{"formula": "AuScSe2", "sg": "R-3m, No. 166", "xc": "HSE06", "calculated band gap [eV]": 1.67}
{"formula": "orthorhombic distrontium silicide", "case": "carriers: both", "xc": "PBEsol, with the gap widened to HSE06's", "electronic dielectric constant with a scissor shift to the HSE06 band gap": 13.5, "static dielectric constant with the band gap corrected to the HSE06 value": 30.0}
{"formula": "dimagnesium titanate (Mg2TiO4)", "sg": "C2/m, No. 12", "measured": "Mg2TiO4 (cubic, Fd-3m): density = 3520 kg/m³", "xc": "r2SCAN", "theoretical density [g/cm³]": 3.29, "energy relative to competing phases [meV atom⁻¹]": 129, "atomization energy per atom [eV per atom]": 5.82}
{"formula": "Heusler Co2TiSn", "sg": "Fm-3m, No. 225", "xc": "r2SCAN+rVV10", "calculated band gap [eV]": 0.00}
{"formula": "La4ThSb5", "sg": "I4/m", "xc": "PBEsol", "total magnetic moment per atom [μB per atom]": 0.00}
{"formula": "D019 La3Al", "measured": "density = 5.971 g/cm³ (hexagonal, X-ray density)", "xc": "r2SCAN", "theoretical density [g/cm³]": 5.95, "energy relative to competing phases [meV atom⁻¹]": -26, "atomization energy per atom [eV per atom]": 4.11, "D(EF) [per eV per atom]": 1.15}
{"formula": "NaGeSbTe3", "sg": "P3m1, No. 156", "xc": "HSE06", "calculated minimum direct energy gap [eV]": 1.35}
{"formula": "beta-magnesium pyrovanadate", "xc": "r2SCAN, quasi-harmonic to first order", "αV/3 at 300 K (r2SCAN) [×10⁻⁶ K⁻¹]": 12.4, "mode-averaged Grüneisen parameter at 300 K calculated with the r²SCAN functional": 1.23, "r2SCAN thermal pressure coefficient at 300 K [MPa/K]": 3.03, "αa (300 K, r2SCAN) [×10⁻⁶ K⁻¹]": -0.3, "axial thermal expansivity along b at T = 300 K from r²SCAN [×10⁻⁶ K⁻¹]": 11.4, "thermal expansion coefficient along the c axis at 300 K calculated with r2SCAN [×10⁻⁶ K⁻¹]": 25.5}
{"formula": "SrSbF5", "sg": "Pbcm", "xc": "r2SCAN+rVV10", "shear modulus μ [GPa]": 22, "Young modulus [GPa]": 58}
{"formula": "Ag3ZnF6", "sg": "P21/c", "xc": "r2SCAN, Reuss's bound at 300 K", "r2SCAN-calculated K_Reuss at 300 K [GPa]": 66.2}
{"formula": "ZnPo", "sg": "F-43m", "case": "(331) surface", "xc": "r2SCAN", "remark": "may be polar", "surface energy σ [J/m2]": 0.36}
{"formula": "Tl2Hg3Te4 (10-1) surface", "sg": "C2/c, No. 15", "xc": "r2SCAN+rVV10", "surface energy σ [J/m2]": 0.30}